{"formula": "GeC", "sg": "P3m1", "case": "-4.5% biaxial strain in the (0001) plane, other dimensions held", "xc": "GFN1-xTB (tight binding)", "remark": "without LO-TO splitting", "highest optical phonon frequency at Γ [cm⁻¹]": 755}
{"formula": "Hg3SeTe2", "sg": "P-3m1", "xc": "PET-MAD-S 1.6 (machine-learned potential)", "enthalpy of formation [eV/atom]": -0.07}